With HSE06 on r²SCAN geometries, we obtain for a Zn atom (with a share of the trapped electrons; neighbours O at 2.01, 2.18 and 2.45 Å; nearest metal Ga at 2.50 Å; 1.44 Å from the defect) at an O vacancy (charge 0; the missing O was bonded to 2 Ga and 1 Zn; nearest metals Zn at 1.4 Å, Ga at 1.7 Å, Ga at 2.8 Å, Ga at 3.6 Å and In at 3.7 Å) in amorphous InGaZnO4 of low density (5.24 g/cm³) (remark: such values missed their lab check; a learned potential made the glass) a C_Q(⁶⁷Zn) of -31.0 MHz and an electric field gradient asymmetry parameter of 0.80.